r²SCAN run on InAlO3 (space group Pm-3m), at 8 GPa finished: mean atomic volume = 9.5 A^3/atom